DFT results

formula; symmetry; functional; bulk modulus K [GPa]
Ta7Ir; No. 229; r²SCAN; 225